DFT results

Crystal	System	Functional	Remark	Bader charge of the reacting Hf atom at the transition state [e]	Bader charge of the reacting F atom at the transition state [e]	Bader charge of the reacting Si atom at the transition state [e]	Bader charge of the reacting H atom at the transition state [e]
surface-fluorinated monoclinic HfO₂(1̄11) (F coverage: 18.3 atoms/nm²)	ligand transfer F* + SiHCl(CH3)2 → H* + SiFCl(CH3)2, which hands H to a top Hf atom (originally bonded to 5 F and 3 O), surface unit cell of 1.31 nm²	r²SCAN+rVV10	the starting site has a lower form; the surface is metastable, as it has a lower form	2.70	-0.84	3.00	-0.51